First-principles data

Si2N2O, recoiling N atom, sinoite structure, axes c < b < a, bonded to 3 Si, 200-atom cell at 0 K, kicked about 3° off [001], 63° from pointing at a bonded neighbour, on a line that passes 0.2 Å from the N atom 4.8 Å ahead, one trajectory after a recoil of 61.6 eV by r²SCAN molecular dynamics => PKA displacement at t = 2.32 fs 0.67 Å, PKA displacement at t = 3.5 fs 0.99 Å, PKA displacement at t = 5.12 fs 1.43 Å, PKA displacement at t = 7.69 fs 2.06 Å, PKA displacement at t = 11.58 fs 2.33 Å, PKA displacement at t = 17.21 fs 2.16 Å
molybdenum nitride Mo2N [I4_1/amd, #141], migration of the chromium interstitial by r²SCAN (remark: not checked against measurements; the host's order may not be its lowest; the perfect host can distort, which makes this less sure; the ideal crystal is unstable in this method) => E_m along [001] 0.55 eV, migration barrier in all three dimensions 0.66 eV, dissolution energy of Cr at the rate-limiting saddle point (reference: bulk chromium) 5.08 eV
reaction Ir(cod)(Cp)* → Ir(cyclo[CCHCHCHCH])(cod)* + H* on Ir(211) precovered with 7.7 NH per nm², 1.82 nm² cell, cod: 1,5-cyclooctadiene by r²SCAN+rVV10//rev-vdW-DF2 (remark: the same calculation in rev-vdW-DF2 missed its lab check on clean surfaces' barriers; any barrier to entering the layer is left out) => TS energy vs. gas-phase reactant -0.56 eV
amorphous indium gallium oxide with an atomic In:Ga ratio of 1:1, O atom (bonded to 1 In and 2 Ga; 3.98 Å from the defect) at interstitial H (charge +1; as a hydroxyl; nearest metals In at 2.4 Å, Ga at 2.4 Å, Ga at 2.5 Å, In at 2.6 Å and In at 3.8 Å) by HSE06 on r²SCAN geometries (remark: such values missed their lab check; a learned potential made the glass) => C_Q(¹⁷O) 5.42 MHz
ZrF4 in the amorphous phase, reaction Zr* + 4 F* + HI(g) → Zr vacancy + ZrF3I(g) + HF(g) at a top Zr atom (originally bonded to 6 F), 1.39 nm² cell by ωB97M-V//r²SCAN+rVV10 (remark: r2SCAN+rVV10 missed its lab check on which materials etch; one site of one small amorphous model) => total reaction energy per atom removed 3.33 eV
TaN [P-6m2], In on N's site, rich limits set by the pure elements or spontaneous vacancies, ignoring other compounds by PBEsol on r²SCAN geometries (remark: not checked against measurements; may not be converged with the cell's size) => solution energy of In under Ta-rich conditions, relative to bulk In 10.77 eV, solution energy of In under N-rich conditions, relative to bulk In 13.44 eV
pristine Mo(110) slab, band of the antisymmetric C-H stretch of CH3 bonded to Al (2 modes per cell) at the reacting site after the step AlMe2(OiPr) → AlMe(OiPr)* + Me*, 1.1 nm² cell by GGA-PBEsol (remark: such values missed their lab check in r2SCAN+rVV10; the product may have lower forms) => harmonic freq. (intensity-weighted avg.) 3032 cm^-1
As_Si at a Si dangling bond with two Si and one O back-bonds near the Si(001)/HfO2 interface, 0.6 Å into the Si from interface 2, the lower (001) face of Si against HfO2 by HSE (remark: one site in one model; shallow levels aren't counted) => stable charge q for E_V ≤ E_F ≤ E_C of Si 0.00 e
amorphous indium gallium oxide with an atomic In:Ga ratio of 2:1, Ga atom (bonded to 6 O; 3.48 Å from the defect) at an O vacancy holding one H (charge -1; as H on metal; the missing O was bonded to 2 In and 1 Ga; nearest metals Ga at 1.9 Å, In at 2.1 Å, In at 2.3 Å, In at 3.2 Å and Ga at 3.3 Å) by r²SCAN (remark: such values missed their lab check; a learned potential made the glass; metals trap two of the electrons, and in HSE06 such forms are almost never as stable as charge +1) => ⁷¹Ga quadrupolar coupling constant C_Q 26.8 MHz, asymmetry η_Q of the quadrupole coupling tensor 0.54
5-coordinated surface site of GaF3 (01-12), ligand transfer F* + Ga(NMe2)3 → NMe2* + GaF(NMe2)2, which hands NMe2 to a top Ga atom (originally bonded to 5 F), 2.01 nm² cell by r²SCAN+rVV10 (remark: other bonds change too) => ZPVE correction to ΔE_rxn (separated products relative to separated reactants) -0.05 eV
gaseous CoH(CO)3, name: tricarbonylhydridocobalt by binary-encounter-Bethe (BEB) theory on G0W0 levels//ωB97X-D3(BJ) (remark: not checked against measurements) => rate coefficient for ionization by electron impact (Maxwell–Boltzmann distribution, k_BT_e = 2 eV) 4.4e-16 m³/s, rate coefficient for ionization by electron impact (Maxwell–Boltzmann distribution, k_BT_e = 3 eV) 2.7e-15 m³/s, rate coefficient for ionization by electron impact (Maxwell–Boltzmann distribution, k_BT_e = 5 eV) 1.6e-14 m³/s, rate coefficient for ionization by electron impact (Maxwell–Boltzmann distribution, k_BT_e = 10 eV) 8e-14 m³/s
Si self-diffusion along the Σ5 (001) twist grain boundary in diamond-cubic Si, charge 0 by GGA-PBEsol (remark: not checked against measurements; not relaxed in its magnetic state) => minimum activation energy over directions, referenced to bulk diffusion -0.77 eV